barium-doped HfO₂, monoclinic P21/c polymorph, 3.12% cation-site substitution, 1.56% of O sites vacant as compensation, lattice-matched to the polar phase's (111) plane under -1% biaxial strain, own minimum-energy orientation, cation disorder from a single Hf₃₁BaO₆₃ SQS / PBEsol (remark: not checked against measurements) / ΔE vs. polar Pca21 film 29.9 meV per formula unit
gas-phase dissociation Zr(MeCp) → Zr + MeCp / r2SCAN-D4//ωB97X-D3(BJ) (remark: not checked against measurements; a ground state's spin is unsure; an atom's spin-orbit lowering may be too small) / ΔE_diss(0 K) 4.19 eV
isolated neutral Si–Se diatomic system, lowest state found, head-on (180° c.m. scattering), c.m. energies / scalar-relativistic Hartree-Fock (remark: not checked against measurements) / distance of closest approach at 1 eV 1.643 Å / distance of closest approach at 3 eV 1.582 Å / distance of closest approach at 10 eV 1.445 Å / distance of closest approach at 30 eV 1.245 Å / distance of closest approach at 100 eV 0.957 Å / distance of closest approach at 300 eV 0.713 Å
amorphous InGa₃Zn₂O₈ with an amorphous HfO₂ overlayer, In atom (bonded to 3 O at 2.04 to 2.13 Å and 1 N at 2.31 Å; bonded to the added N; 5.9 Å into the amorphous InGa3Zn2O8 from the interface) at an O vacancy with added N (charge +1; 6.7 Å into the amorphous InGa3Zn2O8 from the interface) in a stack / PBEsol ΔSCF on HSE06 geometries (remark: atoms' shifts narrowly missed their lab check; one small model of the interface; includes a wider rearrangement of the stack) / ΔE_B(In 3d) referenced to the average line position inside the a-InGa₃Zn₂O₈ layer without the defect 0.24 eV / initial-state contribution to the In 3d core-level shift relative to the mean line position inside defect-free amorphous InGa₃Zn₂O₈ 0.36 eV / In 3d CLS, screening part (ref. mean line inside defect-free a-InGa₃Zn₂O₈) -0.12 eV
an isolated pair of neutral Sn and Tl atoms, lowest electronic state found / scalar-relativistic r2SCAN / energy spacing of the two most stable electronic configurations identified at an interatomic distance of 0.4 Å 0.59 eV / energy spacing of the two most stable electronic configurations identified at an interatomic distance of 0.45 Å 0.64 eV / energy spacing of the two most stable electronic configurations identified at an interatomic distance of 0.5 Å 0.19 eV / energy spacing of the two most stable electronic configurations identified at an interatomic distance of 0.6 Å 0.09 eV / energy spacing of the two most stable electronic configurations identified at an interatomic distance of 0.8 Å 0.03 eV / energy spacing of the two most stable electronic configurations identified at an interatomic distance of 0.9 Å 0.62 eV
cubic boron nitride (BN) [F4̄3m], vacancy-mediated P diffusion on the N sublattice, path: the lowest for long-range travel, charge +1 / PBEsol (remark: not checked against measurements) / lowest eigenvalue of the saddle-point elastic dipole tensor relative to the orientation-averaged ground state (positive for lattice expansion) -9.5 eV / intermediate principal value of the saddle-point elastic dipole tensor relative to the orientation-averaged ground state (positive = expansive) 0.0 eV / maximum eigenvalue of the elastic dipole difference P_saddle − ⟨P_gs⟩, with ⟨ ⟩ the average over orientations (positive = expansive) 34.5 eV
glassy MgSiO₃, reaction Si-O + NH3 → Si-NH2 + H-O of one molecule with one Si-O bond, one representative site, d(Si–O) = 1.63 Å, ∠Si–O–Si = 125°, attacked Si bound to 4 O, leaving O to 2 Si / r2SCAN+rVV10 (remark: not checked against measurements; a learned potential made the glass; other bonds change too; the search is unsure in glasses with a metal) / energy of the pre-reaction complex relative to the gas-phase molecule and the bare glass -1.10 eV
bare amorphous HfO2, reaction HfCl4 → HfCl3* + Cl* at a full inhibitor layer of (dimethylamino)trimethylsilane (bound by SiMe3(NMe2) → SiC3H9* + C2H6N*; 0.8 per nm²), 1.19 nm² cell, gas at 10 Pa / transition-state theory on rev-vdW-DF2//r2SCAN+rVV10 (remark: not checked against measurements; from a constrained structure, not a true saddle; one patch of a glass that a learned potential made; with estimated vibrations) / log10 of the rate constant from the adsorbed state in s⁻¹ at 250 °C 11.8
free-standing (110) slab of polar orthorhombic (Pca21) ZrO₂ with 8 cation layers, polar c axis, coverage of 3 NH₃ per 37 Å² on each face / r2SCAN on r2SCAN+rVV10 geometries (remark: not checked against measurements) / γ_surf (mean of both faces, relative to the crystal and free NH3 at 0 K) 0.29 J/m^2 / energy above the monoclinic bulk (space group P21/c), with NH₃ referenced to the free molecule at 0 K 133.6 meV per cation / E(parent bulk) − E(monoclinic P21/c bulk) 50.0 meV per cation / E_ads per NH₃ on the clean slab (negative if exothermic) -1.056 eV
amorphous SiO₂ slab bearing 4.1 OH per square nanometer of surface, loss peak (mostly the rock of CH3 bonded to N) in the infrared difference spectrum (after less before, reacting groups only, field normal to the surface, 20 cm-1 line width) of the step O-H* + O-Hf(NEtMe)3* → (O)2Hf(NEtMe)2* + HNEtMe (earlier: Hf(NEtMe)4 binds at O-H and loses NEtMe as HNEtMe), simulation cell of 1.5 nm² / r2SCAN+rVV10 (remark: such values missed their lab check in r2SCAN+rVV10; one small patch, and a learned potential made the glass; the product may have lower forms) / wave number (harmonic) 1228 cm^-1
bulk ZnCl₂ crystal [Pna21], etch reaction ZnCl2(s) + 2 CH4(g) → Zn(CH3)2(g) + 2 HCl(g) / ωB97M-V//r2SCAN+rVV10 (remark: only r2SCAN+rVV10 has a lab check's verdict) / overall reaction energy per atom removed 4.62 eV
TiN(100) (clean surface), reaction Ru(EtCp)2 → C14H17Ru* + H* (by C-H scission, on the surface's metal atoms; Ru(EtCp)2 = bis(ethylcyclopentadienyl)ruthenium) at a full inhibitor layer of N,N-dimethylaniline (bound by PhNMe2 → C8H10N* + ½ H2; 2.2 per nm²), less one molecule per cell,, supercell area of 1.78 nm² / optB88-vdW//r2SCAN+rVV10 (remark: not checked against measurements; its electronic state is in doubt) / energy of the adsorbed products relative to the separated reactants 0.45 eV
beta-gallium(III) oxide, pair made of Ga-site Be and the H interstitial, charge 0, at a 4-fold site of Ga, Cs symmetry, local vibrational mode: the 2nd highest of 3, a bend or wag of H across its bond to O / r2SCAN / wave number within the harmonic approximation 941 cm^-1 / ω_harm (¹⁶O→¹⁸O, one O at 0.97 Å from defect H) 940 cm^-1
titanium-doped ZrO₂ in the polar Pca2_1 phase, Ti on 6.25% of cation sites, (111)-oriented film at +3% epitaxial strain, biaxial, one Zr₃₀Ti₂O₆₄ special quasirandom structure, uniform switching in which polar layers become spacers and vice versa / HSE06 on r2SCAN+rVV10 geometries (remark: the polar phase is strongly distorted; another path to the same state is lower) / theoretical energy band gap (at the transition state) 5.14 eV
nitrided SiO₂ film on the Si(110) substrate, O atom (bonded to 2 Si at 1.62 to 1.66 Å with an angle of 145°; 3.4 Å from the defect's centre; 0.5 Å into the amorphous SiO2 from the interface) at a Si dangling bond (backed by three Si, a centre of the Pb family) (charge 0; spin moment 1 μB; 1.0 Å into the Si from the interface) in a stack / r2SCAN ΔSCF on HSE06 geometries (remark: atoms' shifts narrowly missed their lab check; one small model of the interface; the mean of any spin-split line) / ΔE_B(O 1s) referenced to the average line position inside the a-SiO₂ layer without the defect -0.67 eV
reaction ScCl₃(g) + e⁻ → ScCl₂⁻(g) + Cl(g) / CCSD(T)//ωB97X-D3(BJ) (remark: not checked against measurements; spin-contaminated) / 0 K thermochemical threshold energy 3.70 eV
HfO₂/SiO₂ doped with La on (001)-oriented Si, Si atom (bonded to 4 O at 1.61 to 1.63 Å; 2.2 Å into the amorphous SiO2 from the SiO2/HfO2 interface nearest the channel's upper face) in a stack / HSE06 (remark: one small model of the interface) / q_Si (IAO, ground state) 1.77 e
the reaction C2H5* → CH3* + CH2* on N-terminated ε-TaN(10-11) / r2SCAN+rVV10//rev-vdW-DF2 (remark: the same calculation in rev-vdW-DF2 missed its lab check) / activation energy from the adsorbed reactant 1.39 eV
monoclinic IGZO (InGaZnO₄) [P2/m], Ga monovacancy, Ga and Zn ordered in rows, charge 0, spin 1/2, about C1 symmetry, nucleus: Ga with 4 O at 1.78 to 1.89 Å, 4.01 Å from the atom with the most spin / HSE06 (remark: the state is in doubt) / e²qQ/h for ⁶⁹Ga -24.1 MHz / η_EFG 0.05 / Voronoi spin population of the atom 0.000 electrons
interstitial H in amorphous In-Ga oxide (In:Ga = 2:1), charge -1, as a hydroxyl whose O is bonded to Ga at 2.05 Å, Ga at 2.25 Å, In at 2.27 Å, with the next O 2.17 Å from H / r2SCAN (remark: a learned potential made the glass; this method's wavenumbers just missed their lab check) / ω(O-H), harmonic stretch 3618 cm^-1 / oxygen–hydrogen bond length 0.973 Å / net atomic charge of H from Bader analysis 0.60 e
cubic iridium (Ir) [Fm3̄m], B interstitial, preferred site, B with 6 Ir nearest neighbors, B₂H₆ as B source and H₂ as by-product / r2SCAN (remark: this method missed its lab check on heats of solution) / solution energy without ZPE correction 1.06 eV / dissolution energy including zero-point vibrational energy 0.75 eV
gas-phase reaction e + MnCl(CO)₅ → CO⁺ + MnCl(CO)₄ + 2e / B2GP-PLYP-D3(BJ)//ωB97X-D3(BJ) (remark: not checked against measurements) / 0 K thermochemical threshold energy 15.33 eV
gas-phase dissociative electron attachment e⁻ + AlCl2(hfac) → AlCl2⁻ + hfac, hfac: hexafluoroacetylacetonato / PBE0-D3(BJ)//ωB97X-D3(BJ) (remark: not checked against measurements) / 0 K thermochemical threshold energy 3.53 eV
Ta adatom on free-standing 1H-MoS₂ monolayer with a Mo monovacancy / r2SCAN+rVV10 (remark: not checked against measurements; the atom falls into the opening, which then holds it; leaving the opening costs more) / ΔE‡ for passage through the sheet, relative to the landing site 0.00 eV